First-principles data

r2SCAN meta-GGA predicts that a Zn atom (bonded to 4 O; to 5 O without the defect; 3.47 Å from the defect) at an O vacancy (charge +2; the missing O was bonded to 2 Ga and 2 Zn; nearest metals Zn at 1.8 Å, Zn at 2.5 Å, Ga at 2.5 Å, Ga at 2.6 Å and Zn at 3.5 Å) in amorphous InGaZnO4 of low density (5.24 g/cm³) (remark: not checked against measurements; a learned potential made the glass; includes a lasting rearrangement of the glass; without the cell's charged background, about 0.2 eV higher per unit of positive charge; with the core hole its sign may differ) has an initial-state Zn 1s binding-energy shift (relative to its element's mean in the defect-free film) of -0.59 eV and an initial-state Zn 1s binding-energy shift (relative to the same atom without the defect) of -0.26 eV.